Simulation summary

r²SCAN+D3(BJ) gives NbVO5 (P2_1/m) a density of 4.428 g/cm³, a mean distance to the nearest neighbour of 1.752 Å, a lattice constant a of 6.419 Å, a lattice constant b of 3.668 Å, a lattice constant c of 7.133 Å and a β of the conventional cell of 91.05 °.

r2SCAN meta-GGA gives Hg3SSe2 (P3m1) a density of 7.721 g/cm³, a mean distance to the nearest neighbour of 2.629 Å, a lattice constant a of 4.310 Å, a lattice constant c of 21.17 Å and a mean distance from the Hg site to its 4 nearest neighbours of 2.643 Å.